Calculated properties

r²SCAN predicts that NbPdGa (I4mm) has a formation energy of -0.48 eV atom⁻¹.
GGA-PBEsol predicts that tetragonal WPt2Cu (#123) ((100)-plane biaxial strain: -1.5%) (remark: without LO-TO splitting) has a highest-frequency Γ mode without LO–TO splitting of 234 cm-1.